Task: estimate the B3LYP-D4/C-PCM result for the intermediate that forms as HCl cleaves the Al–N bond of an aqueous Al(OH)F(H2O)-NHAl(OH)2(H2O) cluster representing AlN (3 further explicit waters, etchant at 1 mol/L, its parts already together, a path on which the metal first binds the new group; at this point: with the bond whole and a new group other than water on the metal).
Answer: length of the Al–N bond to the leaving group 1.999 Å, new-bond length d(Al–Cl) 2.351 Å and ∠(new bond, bond to LG) 92 deg

Q: What does ωB97X-D3(BJ) give for the transition state of the gas-phase ligand exchange Ta((CH3)3CN)(N(CH3)2)3 + Al(CH3)3 → Ta((CH3)3CN)(N(CH3)2)2(CH3) + Al(N(CH3)2)(CH3)2 (singlet reaction channel)?
A: The incipient Al–N bond distance is 2.52 Å and the Al–N Mayer bond order (forming bond) is 0.20.